Computed values

With HISS, we obtain for an N dangling bond (backed by three Ga) with S in place of the N near the interface of Al2SiO5 on GaN(0001) (1.2 Å into the GaN from interface 2, the N face, (000-1), of GaN against Al2SiO5) (remark: one site in one model; shallow levels aren't counted) a q(EF = E_VBM), GaN of 1 e and an equilibrium charge state with EF at the conduction band edge of GaN of 0.00 e.

Calculations on an N vacancy near the interface of Si3N4 on the polar faces of GaN (5.3 Å into the amorphous Si3N4 from interface 2, the N face, (000-1), of GaN against Si3N4, at a site bonded to 3 Si) with DFT (r2SCAN) (remark: one site in one model; shallow levels aren't counted; includes a wider rearrangement of the stack; the defect moves or rebonds away from this site) yield a q(EF = E_VBM), GaN of 3 e and an equilibrium charge state with EF at the conduction band edge of GaN of -1 e.

Calculations on an H interstitial defect near the Al2O3–GaN(0001) interface (z = 3.5 Å into the GaN from interface 2, GaN N face (000-1) against Al2O3, coordination 1 N (q = +1) and 3 Ga (q = -1)) with HISS (remark: one site in one model; shallow levels aren't counted; its depth differs with its charge) yield a q(EF = E_VBM), GaN of 1 e and an equilibrium charge state with EF at the conduction band edge of GaN of -1 e.

Calculations on V_O near the interfaces of SiO2 on polar-terminated GaN (a-SiO2/GaN(000-1) N-face, interface 2, 4.8 Å into the a-SiO2, site bonded to 2 Si) with hybrid DFT (HSE06) (remark: one site in one model; shallow levels aren't counted; a nearby site is lower; a lower state of another sort isn't counted) yield a q(EF = E_VBM), GaN of 2 e and an equilibrium charge state with EF at the conduction band edge of GaN of 0.00 e.

Calculations on interstitial H near the interface of pseudomorphic Al0.25Ga0.75N on GaN(0001) (2.5 Å into the GaN from interface 2, the N face, (000-1), of GaN against Al0.25Ga0.75N, bonded to 1 N at charge +1, bonded to 3 Ga at charge -1) with hybrid DFT (HSE06) (remark: one site in one model; shallow levels aren't counted) yield a q(EF = E_VBM), GaN of 1 e and an equilibrium charge state with EF at the conduction band edge of GaN of -1 e.

Calculations on V_N near the interface of coherently strained Al0.5Ga0.5N on GaN(0001) (1.0 Å into the Al0.5Ga0.5N from interface 1, the Ga-face (0001) of GaN against Al0.5Ga0.5N, site bonded to 1 Al + 3 Ga) with hybrid DFT (HSE06) (remark: one site in one model; shallow levels aren't counted) yield a q(EF = E_VBM), GaN of 3 e and an equilibrium charge state with EF at the conduction band edge of GaN of 0.00 e.